According to r2SCAN + Kubo-Greenwood on PBEsol geometries, palladium atoms randomly occupying molybdenum lattice sites in Mo (space group Im$\bar{3}$m) (12.0 defects per 100 lattice sites, static lattice, directionally averaged) has a residual resistivity of 56.7 μΩ cm and a residual resistivity per defect concentration of 4.7 μΩ cm per % of sites. At the HSE06 on r2SCAN geometries level, a Zn atom (bonded to 4 O and 1 H; to 5 O without the defect; 1.77 Å from the defect) at interstitial H (charge -1; as H on metal; nearest metals Zn at 1.6 Å, Zn at 1.8 Å, In at 2.6 Å, Ga at 3.1 Å and Ga at 3.4 Å) in amorphous In-Ga-Zn oxide (In:Ga:Zn = 2:3:1) (remark: such values missed their lab check; a learned potential made the glass; usually not the lowest form at this charge; includes a lasting rearrangement of the glass) shows a quadrupole coupling C_Q of ⁶⁷Zn of 11.0 MHz. According to HSE06 on r2SCAN geometries, an O atom (bonded to 3 Ga; 3.69 Å from the defect) at an O vacancy (charge +2; the missing O was bonded to 3 Ga; nearest metals Ga at 1.9 Å, Ga at 1.9 Å, Ga at 2.0 Å, Ga at 3.5 Å and Ga at 3.6 Å) in indium gallium oxide (amorphous, 1 In per 5 Ga) (remark: such values missed their lab check; a learned potential made the glass) has a quadrupole coupling C_Q of ¹⁷O of 4.90 MHz. At the r²SCAN level, ZrN (space group Fm-3m) (under a constant hydrostatic tension of 2 GPa, in tension along [111], other stresses relaxed, stress and strain counted from the hydrostatic state) shows a lowest phonon frequency (over a small supercell's wavevectors without the translations, negative if imaginary, at 15% tensile strain) of 2.19 THz and a lowest phonon frequency (over a small supercell's wavevectors without the translations, negative if imaginary, at 17.5% tensile strain) of 1.37 THz. At the ωB97M-V//ωB97X-D3(BJ) level, the gas-phase dissociation WO2(NEt2)2 → WO(NEt2)2 + O (remark: not checked against measurements) shows a bond dissociation energy at 0 K of 7.07 eV. At the HSE06 ΔSCF level, an Al atom (bonded to 3 O at 1.70 to 1.81 Å and 1 N at 1.86 Å; bonded to the added N; 2.0 Å into the amorphous Al2O3 from the interface) at an O vacancy with added N (charge 0; spin moment 1 μB; 1.4 Å into the amorphous Al2O3 from the interface) in a stack of amorphous Al$_2$O$_3$ film on amorphous InGaZnO$_4$ (remark: atoms' shifts narrowly missed their lab check; one small model of the interface; the mean of any spin-split line; the frozen core made Al's shifts 12% off in test molecules) shows a core-level Al 2p binding-energy shift (relative to the same atom without the defect) of -0.39 eV. According to HSE, Pt substituting for Si (Pt$_\text{Si}$) in zinc-blende SiGe (space group F$\bar{4}$3m) (an ordered alloy, charge +1, spin 1/2, about C3v symmetry, nucleus: Si with 4 Ge at 2.40 Å, 7.92 Å from the atom with the most spin, mean of 3 alike) (remark: sensitive to the k-mesh) has a net spin on the atom (in its Voronoi cell) of 0.009 electrons and a net p spin on the atom (in its PAW sphere) of 0.004 electrons. According to r2SCAN on r2SCAN+rVV10 geometries, a Mo atom (in F4Mo; bonded to 4 F, and to 2 O of the surface) of reacted MoF6 (split into F4Mo (on Hf and O) and 2 × F (on Hf)) on pristine (001) facet of m-HfO$_2$ (adsorption density 0.95 nm⁻²) (remark: the surface is metastable, as it has a lower form; other products may be lower) has a Bader charge of Mo (ground state) of 2.97 e. At the HSE06 on r2SCAN+rVV10 geometries level, As-doped 2H-MoTe$_2$ (P63/mmc, 6.25% of Te sites substituted, 1.6×10²¹ cm⁻³) (bulk layered material, ordered neutral dopants, lattice constants fixed at pristine r2SCAN+rVV10 values, SOC neglected) (remark: not checked against measurements; its carriers are neither clearly free nor bound) shows a band velocity relative to the undoped band's (corrected for the array's band folding, valence band, at the level that one hole per dopant would reach) of 1.04, a spectral weight kept by the unfolded band (valence band, at the level that one hole per dopant would reach) of 63 %, a share of the band on As (valence band, at the level that one hole per dopant would reach) of 3.1 % and a share of the band on the replaced atom before doping (valence band, at the level that one hole per dopant would reach) of 1.1 %. According to collision-limit rate theory on ωB97M-V//ωB97X-D3(BJ), the gas-phase formation of ZrH$_3$Cl and AlH$_2$Cl from ZrH$_2$Cl$_2$ and AlH$_3$ via ligand exchange (remark: not checked against measurements; no saddle was found, and the real rate may be far lower; the pair may be trapped as a complex) has a log10 of an upper bound on the rate constant in cm³ molecule⁻¹ s⁻¹ (100 °C, high-pressure limit) of -16.4, a log10 of an upper bound on the rate constant in cm³ molecule⁻¹ s⁻¹ (200 °C, high-pressure limit) of -14.8, a log10 of an upper bound on the rate constant in cm³ molecule⁻¹ s⁻¹ (300 °C, high-pressure limit) of -13.7 and a log10 of an upper bound on the rate constant in cm³ molecule⁻¹ s⁻¹ (400 °C, high-pressure limit) of -12.9. According to transition-state theory on rev-vdW-DF2//r2SCAN+rVV10, the reaction N2H4 → NHNH2* + H* (dissociative adsorption) on bare Ag(111) (1.15 nm² cell) (remark: r2SCAN+rVV10 missed its lab check on barriers) has a log10 of the rate of crossing the barrier in s⁻¹ (from the gas at 1 Torr, per free site, 100 °C) of -9.6, a log10 of the rate of crossing the barrier in s⁻¹ (from the gas at 1 Torr, per free site, 200 °C) of -6.9, a log10 of the rate of crossing the barrier in s⁻¹ (from the gas at 1 Torr, per free site, 300 °C) of -5.1, a log10 of the rate of crossing the barrier in s⁻¹ (from the gas at 1 Torr, per free site, 400 °C) of -3.8, a log10 of the rate constant of crossing the barrier in s⁻¹ (from the adsorbed state, 100 °C) of -6.4 and a log10 of the rate constant of crossing the barrier in s⁻¹ (from the adsorbed state, 200 °C) of -2.3. At the B3LYP-D4/C-PCM level, OH⁻ attack on an In(NH$_2$)$_2$(NH$_3$)-NHIn(NH$_2$)$_2$(NH$_3$) cluster representing InN with In–N bond rupture in aqueous medium (hydrolytic pathway, 1 M etchant, 3 added explicit waters) (remark: this method missed its lab check; the metal has fewer neighbors than in many solids, so may react far more easily than its film; the metal may hold too few waters; ωB97M-V's barriers on metals are below measured ones; forms with a further bridge, which can be much lower, were left out) shows a Gibbs energy rise at 25 °C (between the two points that set ωB97M-V's barrier) of 45.8 kJ/mol. According to r2SCAN on r2SCAN+rVV10 geometries, a Si atom (in a molecule with no bond to the surface; bonded to H and 3 N) of intact adsorbed SiH(NMe2)3 on (0001) face of beta-Si$_3$N$_4$ bearing 6.0 NH$_2$ and 6.0 NH species per square nanometre (adsorption density 0.67 nm⁻²) has a Bader charge of Si (ground state) of 2.98 e, a Bader charge of Si (with the core hole, counting its charge) of 2.72 e and an adsorbate's gain of Bader electrons with the core hole (which overstates the charge transfer) of 0.06. According to GGA-PBEsol, cleavage through a sheet of Bi on Co sites in the (0001) plane of Co (space group P63/mmc) (4.78 Bi per nm² or 1 per 4 primitive cells of the plane, neutral cell, cut between atomic planes 1.98 Å apart) has a traction (at a rigid opening of 0.25 Å) of 21.6 GPa, a traction (at a rigid opening of 0.45 Å) of 26.4 GPa, a traction (at a rigid opening of 0.51 Å) of 26.5 GPa, a traction (at a rigid opening of 0.65 Å) of 25.7 GPa, a traction (at a rigid opening of 0.9 Å) of 21.6 GPa and a traction (at a rigid opening of 1.4 Å) of 12.6 GPa. According to RPBE, a supported Pd_4 cluster on W(110) with a half-monolayer (2×1) adlayer of O in 3-fold hollows (minimum-energy configuration found, non-reacted with the surface) (remark: the same calculation in r2SCAN+rVV10 missed its lab check; a larger cell may hold a lower, longer shape; rests on an intact structure that is metastable against reacting with the surface) has a binding energy per atom against isolated adatoms (positive if bound) of -0.35 eV, an energy to detach one atom as an isolated adatom of -1.66 eV, a binding energy per atom against free atoms (positive if bound) of 2.72 eV and an energy to split into adsorbed clusters of 2 and 2 atoms of -1.57 eV. According to r²SCAN, an O atom (bonded to 4 In; 3.20 Å from the defect) at interstitial H (charge -1; as a hydroxyl; nearest metals In at 2.5 Å, Ga at 2.6 Å, In at 2.6 Å, In at 2.7 Å and In at 3.3 Å) in indium gallium oxide (amorphous, 2 In per 1 Ga) (remark: such values missed their lab check; a learned potential made the glass; metals trap two of the electrons, and in HSE06 such forms are almost never as stable as charge +1) has a quadrupole coupling C_Q of ¹⁷O of 4.44 MHz and a field-gradient asymmetry η of 0.25. According to rev-vdW-DF2, the band of the torsion of OH bonded to Si (mixed with the C-O stretch of O bonded to Al and C; the lower in wavenumber of 2 such; one mode per cell) at the reacting site after the step O-SiMe3* + AlMe2(OiPr) → O-AlMe(OiPr)* + SiMe4 (earlier: SiMe3(NMe2) binds at O-H and loses NMe2 as HNMe2) on α-cristobalite SiO2(101) with 4.9 single silanols per nm² (1.6 nm² cell) (remark: not checked against measurements; the product may have lower forms) has an infrared intensity (per cell, field normal to the surface) of 1.1 km/mol. According to r²SCAN, an O atom (bonded to 2 In, 1 Ga and 1 Zn; 3.18 Å from the defect) at an O vacancy (charge +2; the missing O was bonded to 2 In and 2 Ga; nearest metals In at 2.2 Å, Ga at 2.3 Å, Ga at 2.4 Å, In at 2.7 Å and Ga at 3.3 Å) in InGaZnO$_4$ in the amorphous state (remark: not checked against measurements; a learned potential made the glass; without the cell's charged background, about 0.2 eV higher per unit of positive charge; with the core hole its sign may differ) has an initial-state O 1s binding-energy shift (relative to its element's mean in the defect-free film) of 0.29 eV and an initial-state O 1s binding-energy shift (relative to the same atom without the defect) of 0.22 eV. At the HSE level, the Au-S pair (Au$_\text{Si}$–S$_\text{Si}$) in c-Si (charge +1, spin 1, about C3v symmetry, nucleus: Si with 3 Si at 2.33 to 2.34 Å and 1 Au at 2.40 Å, 2.4 Å from the atom with the most spin, mean of 3 alike) (remark: the ground state is unsure; the isotropic part lacks core polarization) shows a principal ²⁹Si hyperfine value (smallest in size) of -34.3 MHz, a principal ²⁹Si hyperfine value (middle in size) of -34.5 MHz and a principal ²⁹Si hyperfine value (largest in size) of -80.5 MHz. According to PBEsol on r2SCAN geometries, Y migration by the vacancy mechanism in HfN (space group Fm-3m) (on Hf's site, paired with a vacancy of Hf) (remark: not checked against measurements) has a solute-vacancy binding energy (positive if they attract) of 0.03 eV. At the LAK on r2SCAN geometries level, an O atom (bonded to 3 Ga and 1 Zn; 2.51 Å from the defect) at an O vacancy (charge 0; the missing O was bonded to 3 Ga and 1 Zn; nearest metals Ga at 1.6 Å, Ga at 1.8 Å, Ga at 2.1 Å, Zn at 2.7 Å and Ga at 3.5 Å) in gallium zinc oxide (amorphous, 5 Ga per 1 Zn) (remark: such values missed their lab check; a learned potential made the glass) shows a quadrupole coupling C_Q of ¹⁷O of 1.74 MHz. At the rev-vdW-DF2 level, the cleavage of adsorbed N$_2$H$_4$ into 2 surface-bound NH$_2$ fragments on the (111) surface of iridium already carrying 3.1 acetylacetonate groups per square nanometer (1.61 nm² cell, acac: acetylacetonate) (remark: this method missed its lab check on clean surfaces' barriers; the layer rearranges into a higher form than its reference, and a lower one may exist; the layer has a lower arrangement that the search missed; the search may have missed a lower arrangement of the layer) shows an activation barrier from the adsorbed reactant of 0.59 eV. At the r2SCAN with HSE06 band edges level, Ru substituting for Al (Ru$_\text{Al}$) in Al$_3$GaP$_4$ (space group P$\bar{4}$3m) (alloy with an ordered atomic arrangement) (remark: less sure for a partly filled d or f shell) shows a transition level above valence band (+1/0) of 1.16 eV, a transition level below conduction band (+1/0) of 1.14 eV, a transition level above valence band (0/-1) of 1.83 eV and a transition level below conduction band (0/-1) of 0.47 eV. According to B3LYP-D4/C-PCM, the second transition state in the aqueous cleavage of the Ti-N bond of Ti(OH)3-NHTi(OH)3 (a cluster model of the oxidised surface of a nitride of Ti) by H2PO4⁻ (3 further explicit waters, etchant at 1 mol/L, a path on which the metal first binds the new group; at this point: Ti-O forms) has a Ti-N distance (bond to the leaving group) of 2.247 Å, a magnitude of the imaginary frequency of 93 cm-1, a Ti-O distance (forming bond) of 2.779 Å and an angle between the forming bond and the bond to the leaving group of 90 degrees.